Computed values

BiSbBr4Cl2 (space group #5) was studied in r²SCAN, of the electrons alone, at long wavelengths, where its refractive index n equals 2.105 and its birefringence equals 0.320. Within PBE-D3, cadmium zeolitic imidazolate framework with chlorine in the 2-position and bromine in the 4,5-positions is found to have an index of refraction of 1.499, a relative static permittivity ε_r(0) of 2.63 and a maximum diameter of a sphere that can be included of 8.86 Å. TON-type SiGeO4 with 1 CH2 bridges was studied in the DFT code (rVV10), where its index of refraction equals 1.542, its relative static permittivity ε_r(0) equals 4.29 and its mass per unit volume equals 2.57 g/cm³. Within PBE perturbation theory, LAU-framework SiGeO4 with 1 bridging S atoms is found to have an index of refraction of 1.499. NaLuO2 (space group C2/c) was studied in r²SCAN, of the electrons alone, at long wavelengths, where its refractive index n equals 1.875 and its birefringence equals 0.100. magnesium zeolitic imidazolate framework with bromine in the 2-position and chlorine in the 4,5-positions was studied in PBE-D4, where its index of refraction equals 1.461, its relative static permittivity ε_r(0) equals 2.43 and its maximum diameter of a sphere that can be included equals 9.39 Å. ordered K0.875Li0.125ScCl2F2 (space group #42) was studied in r²SCAN, of the electrons alone, at long wavelengths, where its refractive index n equals 1.587 and its birefringence equals 0.131. Within PBE perturbation theory, TON-type SiGeO4 with 0 CF2 bridges is found to have an index of refraction of 1.509. Within PBE-D3, beryllium zeolitic imidazolate framework with hydrogen in the 2-position and chlorine in the 4,5-positions is found to have an index of refraction of 1.511, a relative static permittivity ε_r(0) of 2.53 and a maximum diameter of a sphere that can be included of 7.29 Å. SiO2 zeolite TON with 3 bridging CH2 groups was studied in the DFT code (rVV10), where its index of refraction equals 1.495, its relative static permittivity ε_r(0) equals 3.77 and its mass per unit volume equals 1.90 g/cm³. Within PBE-D3, zinc zeolitic imidazolate framework with fluorine in the 2-position and hydrogen in the 4,5-positions is found to have an index of refraction of 1.291 and a mass per unit volume of 0.958 g/cm³. PtNa2C2 (space group #164) was studied in r²SCAN, of the electrons alone, at long wavelengths, where its refractive index n equals 3.074 and its birefringence equals 2.351. Within PBE-D4, beryllium zeolitic imidazolate framework with fluorine in the 2-position and chlorine in the 4,5-positions is found to have an index of refraction of 1.501, a relative static permittivity ε_r(0) of 2.51 and a maximum diameter of a sphere that can be included of 7.38 Å. Within r²SCAN, of the electrons alone, at long wavelengths, TaO(AsO4) (space group Pca21) is found to have a refractive index n of 1.902 and a birefringence of 0.068. Be4Sr3N4Te (space group #140) was studied in r²SCAN, of the electrons alone, at long wavelengths, where its refractive index n equals 2.316 and its birefringence equals 0.011. Within HSE06+D3, of the electrons alone, at long wavelengths, CdInIO6 (space group P321) is found to have a refractive index n of 1.902 and a birefringence of 0.051.